Simulation summary

1. zirconium titanium vanadium carbide (ZrTi$_2$V$_3$C$_6$) [P$\bar{1}$]: HSE DOS within ~0.4 eV of E$_F$ 0.319 states/eV per atom